compound	system	functional	remark	result
H at an interstitial site in amorphous In-Ga-Zn oxide (In:Ga:Zn = 1:1:2 at. ratio)	162-atom sample no. 4, Fermi level at the conduction band minimum, against ½H2	HSE06 (relaxed in HSE06)	a learned potential made the glass; not checked against measurements	formation energy E^f[X^q] of the lowest-energy site, q = +1 -1.26 eV; formation energy E_f at the most favorable site for charge -1, with the -1 state restricted to the hydride 0.48 eV
V_O defect in amorphous In-Ga-Zn oxide, In/Ga/Zn = 1/4/1	174-atom sample no. 1, Fermi level at the conduction band minimum, against ½O2	DFT-r2SCAN	a learned potential made the glass; not checked against measurements	formation energy E^f[X^q] of the lowest-energy site, q = +2 1.94 eV
an O vacancy in amorphous Ga-Zn oxide (Ga:Zn = 5:1)	174-atom sample no. 8, Fermi level at the conduction band minimum, against ½O2	HISS	a learned potential made the glass; not checked against measurements	formation energy E^f[X^q] of the lowest-energy site, q = +2 4.36 eV; formation energy E^f[X^q] of the lowest-energy site, q = 0 3.23 eV
V_O defect in amorphous In-Ga-Zn oxide, In/Ga/Zn = 2/1/2	161-atom sample no. 2, Fermi level at the conduction band minimum, against ½O2	DFT-r2SCAN	a learned potential made the glass; not checked against measurements	formation energy E^f[X^q] of the lowest-energy site, q = +2 1.59 eV; formation energy E^f[X^q] of the lowest-energy site, q = 0 2.35 eV